Crystal & Symmetry & Case & Functional & Remark & Result & expt. \\
\hline
SrHfO3 & R-3c & neutral O vacancy, 30-atom cell & DFT (PBEsol) & - & computed largest gap near EF 2.532 eV; computed ε(lowest unoccupied) − ε(highest occupied) 0.751 eV & undoped SrHfO3 (cubic perovskite, Pm-3m): band gap = 6.1 eV \\
In₅Ga₃Se₆S₂ & #156 & - & rVV10 & - & computed ε(lowest unoccupied) − ε(highest occupied) 0.151 eV & - \\
CuSnSb(112̄0) slab & #156 & 10.1 Å film & DFT (PBEsol) & - & specific surface energy 0.7 J/m^2 & - \\
Zn₈S₃Se₅ & #160 & - & HSE06 hybrid DFT & - & computed largest gap near EF 2.528 eV; computed ε(lowest unoccupied) − ε(highest occupied) 2.528 eV & - \\
La₂In & #62 & - & BEEF-vdW & doubtful: it includes the strain energy of another functional's geometry & enthalpy of formation -0.4 eV per atom & - \\
TiPd₆In & #123 & - & DFT-LDA & - & average DOS within approximately ±0.4 eV of the Fermi level 0.517 states/eV per atom & - \\
BaMgPdAl(112̄0) slab & #160 & 8.9 Å film & HSE12s & - & average DOS within approximately ±0.2 eV of the Fermi level 0.680 states/eV per atom & - \\
Ag₃Al(001) slab & #15 & 9.4 Å film & r2SCAN+D3(BJ) & doubtful & average DOS within approximately ±0.2 eV of the Fermi level 0.294 states/eV per atom & - \\